Computed values

| crystal | space group | theory | theoretical band gap [eV] |
|---|---|---|---|
| trigonal La3CuCo2O9 | P-3c1 | r²SCAN+U | 0.59 |
| trigonal RbY(SO4)2 | P-3 | DFT-HSE06 | 7.63 |
| triclinic Co2Mn3Cr(PO4)6 | P1 | DFT-HSE06 | 2.07 |
| MnCl3 | C2/c | r²SCAN+U+rVV10 | 1.12 |